Calculated properties

According to DFT (r2SCAN), a neutral Sc-site vacancy (VSc) (5-fold site) in Pd2Sc3 (R-3) (in the scandium-rich limit, using a cell of 30 atoms) has an E_form of 2.41 eV.

According to DFT (r2SCAN), a neutral Ti-site vacancy (VTi) in TiHf3C2N2 (P4/mmm) (pure-element reservoirs, 32-atom supercell) has an E_form of 3.52 eV.

At the hybrid DFT (HSE06) level, a neutral S vacancy (site 4 of 4) in Sn4S6SeTe (Cm) (24-atom cell, from the pure elements) shows an E_form of 1.40 eV.

At the AM05 level, a neutral Hf-site vacancy (VHf) in ZrHfGe2 (R-3m) (pure-element reservoirs, 52-atom supercell) (remark: doubtful: it includes the strain energy of another functional's geometry) shows an E_form of 4.03 eV.